{"formula": "K4CdP2", "sg": "R-3m, no. 166", "xc": "r²SCAN", "energy released on O2 uptake [eV per molecule]": 8.63, "gravimetric O2 uptake in the first step [%]": 19.3}
{"formula": "CaSb2Te4", "sg": "R-3m, no. 166", "xc": "HSEsol", "remark": "the crystal is unstable", "energy released on O2 uptake [eV per molecule]": 5.57}